{"compound": "monoclinic Ga3AlN3P", "space_group": "No. 6", "system": "Zn-for-Ga substitution (site 1 of 3), on 1 of 12 sublattice sites", "method": "PET-OMat-S (machine-learned potential)", "substitution energy [eV]": 0.7}
{"compound": "rhombohedral InGa3N2As2", "space_group": "No. 160", "system": "Si-for-N substitution (next to 3 Ga and 1 In), on 1 of 8 sublattice sites", "method": "r2SCAN", "remark": "doubtful", "substitution energy [eV]": -0.1}
{"compound": "Sn2Ge3SSe4", "space_group": "Cm", "system": "Al substituting for Sn (next to 6 Se), 1 in 6", "method": "r2SCAN", "remark": "doubtful: it includes the strain energy of another functional's geometry", "substitution energy [eV]": 0.2}
{"compound": "trigonal Ta2WN3", "space_group": "No. 143", "system": "Ti-for-W substitution, on 1 of 6 sublattice sites", "method": "HSE06", "substitution energy [eV]": -5.0}
{"compound": "monoclinic Sc2GaAlN4", "space_group": "No. 6", "system": "Cd-for-Ga substitution, on 1 of 4 sublattice sites", "method": "r2SCAN+rVV10", "remark": "doubtful: it includes the strain energy of another functional's geometry", "substitution energy [eV]": 3.5}
{"compound": "Ge3SeTe2", "space_group": "P3m1", "system": "P substituting for Se, 1 in 4", "method": "PET-OMAD-S (machine-learned potential)", "substitution energy [eV]": 0.8}
{"compound": "TlBiSSe", "space_group": "R3m", "system": "Pt substituting for Tl, 1 in 7", "method": "r2SCAN", "substitution energy [eV]": 2.0}
{"compound": "monoclinic Y6ScInN8", "space_group": "No. 10", "system": "Si-for-N substitution (site 3 of 4), on 1 of 16 sublattice sites", "method": "HSE06", "substitution energy [eV]": 5.2}
{"compound": "pyrite-type PdSe2", "system": "Pb-for-Pd substitution, on 1 of 8 sublattice sites", "method": "vdW-DF", "remark": "doubtful: it includes the strain energy of another functional's geometry", "substitution energy [eV]": 0.0}
{"compound": "Zn4SSe3", "space_group": "P-4m2", "system": "Al substituting for Zn (next to 4 Se), 1 in 16", "method": "PBEsol", "substitution energy [eV]": 1.0}
{"compound": "Sr3Pt7Au2", "space_group": "C2/m", "system": "In substituting for Au, 1 in 6", "method": "BEEF-vdW", "remark": "doubtful: it includes the strain energy of another functional's geometry", "substitution energy [eV]": -0.2}
{"compound": "kesterite Cu2ZnGeS4", "space_group": "I-4", "system": "Mn substituting for Zn, 1 in 5", "method": "r2SCAN", "substitution energy [eV]": -0.3}
{"compound": "monoclinic Sc3Pt2Al", "space_group": "No. 12", "system": "Cd-for-Al substitution, on 1 of 6 sublattice sites", "method": "PBEsol", "substitution energy [eV]": 0.5}
{"compound": "ScMn6Ge6", "space_group": "P6/mmm", "system": "Sb substituting for Ge (site 3 of 3), 1 in 18", "method": "PET-OMat-S (machine-learned potential)", "substitution energy [eV]": 0.3}
{"compound": "chalcopyrite-ordered GaAs0.5Sb0.5", "system": "Ge-for-As substitution, on 1 of 8 sublattice sites", "method": "SCAN+rVV10", "remark": "doubtful: it includes the strain energy of another functional's geometry", "substitution energy [eV]": 0.9}
{"compound": "Nb15Rh", "space_group": "Pm-3m", "system": "Sc substituting for Nb (site 4 of 4), 1 in 30", "method": "HSE06", "remark": "doubtful: it includes the strain energy of another functional's geometry", "substitution energy [eV]": 0.7}
{"compound": "ZrTiSe4", "space_group": "P2/m", "system": "Re substituting for Ti, 1 in 4", "method": "optB88-vdW", "remark": "doubtful: it includes the strain energy of another functional's geometry", "substitution energy [eV]": 4.0}
{"compound": "Mg6InAl", "space_group": "P4/mmm", "system": "Mn substituting for Mg (next to 4 In and 8 Mg), 1 in 24", "method": "BLYP", "remark": "doubtful: it includes the strain energy of another functional's geometry", "substitution energy [eV]": 0.6}
{"compound": "orthorhombic InGaAl2P4", "space_group": "No. 17", "system": "Si-for-P substitution (next to 4 Al), on 1 of 16 sublattice sites", "method": "LDA", "remark": "doubtful: it includes the strain energy of another functional's geometry", "substitution energy [eV]": 2.5}
{"compound": "trigonal PtAs", "space_group": "No. 164", "system": "Ni-for-Pt substitution, on 1 of 18 sublattice sites", "method": "TM", "remark": "doubtful: it includes the strain energy of another functional's geometry", "substitution energy [eV]": 0.5}
{"compound": "tetragonal La5Cu2Bi", "space_group": "No. 140", "system": "Sb-for-Bi substitution, on 1 of 4 sublattice sites", "method": "MACE-MPA-0 (machine-learned potential)", "substitution energy [eV]": -0.5}
{"compound": "hexagonal Mg3Pt3Al2", "space_group": "No. 193", "system": "In-for-Mg substitution, on 1 of 12 sublattice sites", "method": "PBEsol", "substitution energy [eV]": 0.2}
{"compound": "rhombohedral Y2Rh3Au", "space_group": "No. 166", "system": "Cd-for-Au substitution, on 1 of 4 sublattice sites", "method": "MACE-MPA-0 (machine-learned potential)", "substitution energy [eV]": 0.8}
{"compound": "tetragonal Ti3InAl2", "space_group": "No. 123", "system": "vanadium-for-Ti substitution (next to 8 Al and 4 Ti), on 1 of 12 sublattice sites", "method": "PBEsol", "substitution energy [eV]": 0.6}